Within MACE-MPA-0 (machine-learned potential), the (100) facet of orthorhombic platinum nickel silicide (PtNiSi2) [Pmn21] (3.5 Å thick layer) (remark: doubtful) is found to have an E_surf of 1.3 J/m2.

CuPt-ordered InGaSb2 [R3m] was studied in GGA-PBEsol, where its ΔHf equals -0.1 eV atom⁻¹.

Within SevenNet-0 (machine-learned potential), cubic ordered Hf0.75Zr0.25N [Pm-3m] is found to have an average volume per atom of 12 Å^3/atom.

Within PET-OMat-S+D3(BJ) (machine-learned potential), a sheet of ZrSnS4 [P2/m] (1 layer) is found to have a ΔHf of -1.0 eV atom⁻¹.

Be9Mg2Ga [P-62m] was studied in GGA-PBE, where its density of electronic states g(E) within roughly 0.4 eV on either side of the Fermi level equals 0.176 states/eV per atom.

Within HSE06, the (11-20) surface of Al2CTe [R3m] (9.1 Å film) is found to have a CBM depth below vacuum of 3.7 eV.

Within r²SCAN, orthorhombic TiGeSi(100) [Fdd2] (4.9 Å thick layer) (remark: doubtful: it includes the strain energy of another functional's geometry) is found to have an E_surf of 1.1 J/m2.

zinc-blende aluminum arsenide(110) (10.1 Å thick layer) was studied in GGA-PBE, where its mean nearest-neighbour distance equals 2.463 Å, its film thickness (nucleus to nucleus) equals 8.547 Å and its minimum nearest-neighbour distance equals 2.442 Å.

Within GGA-PBEsol, a neutral oxygen vacancy (site 7 of 8) in monoclinic aluminum tantalum vanadium oxide (Al2TaVO8) [Cm] (36-atom supercell) (remark: doubtful) is found to have a largest atomic spin magnetic moment of 0.859 μB.

tetragonal AlIn2P2Sb(100) [I4mm] (5.6 Å thick layer) was studied in r²SCAN, where its WF equals 4.4 eV.

Within GGA-PBEsol, hexagonal intermetallic RhCo [P-6m2] is found to have a magnetization M of 1.2 μ_B/atom.

The (101) facet of tetragonal barium copper arsenide (BaCu2As2) [I4/mmm] (7.9 Å thick layer) was studied in PBE+D3(BJ) (remark: doubtful: it includes the strain energy of another functional's geometry), where its E_surf equals 0.9 J/m2.

Within GFN1-xTB (tight binding), monoclinic ordered W0.5Mo0.5Se2 [Cm] (remark: doubtful: it relaxed to a cell whose proportions differ from the given one's by over 8%) is found to have an average volume per atom of 19 Å^3/atom.

TaNbC [P3m1] was studied in PET-OMAD-S (machine-learned potential), where its average volume per atom equals 14 Å^3/atom.

A gallium dopant on a silicon site (next to 6 Mn and 3 Nb) in hexagonal niobium manganese silicide (NbMnSi) [P-62m] (doped with 16.7% gallium) was studied in WC, where its density of electronic states g(E) within roughly 0.4 eV on either side of the Fermi level equals 0.762 states/eV per atom, its spin polarization near EF equals 19.81 %, its total magnetic moment per cell equals 2.817 μB and its largest atomic spin magnetic moment equals 0.546 μB.

The (110) surface of chalcopyrite CdGeAs2 [I-42d] (6.4 Å film) was studied in r²SCAN, where its E_surf equals 0.6 J/m2.